CsCuAlF6 (space group C2), on the lattice of CsAgAlF6 by PBEsol+D3 → net magnetic moment μ 0.11 μ_B/atom
tetragonal FeNi2MgN (space group P4/mmm, no. 123) by HSE06 → net magnetic moment μ 0.60 μ_B/atom
tetragonal NbNi (space group P4/mmm, no. 123), at the lattice parameters of NbPt by r²SCAN → net magnetic moment μ 0.13 μ_B/atom
tetragonal FeCd2Ag (space group P4/mmm, no. 123), (001)-plane biaxial strain: +3%, cell clamped out of plane by HSE12s → net magnetic moment μ 0.84 μ_B/atom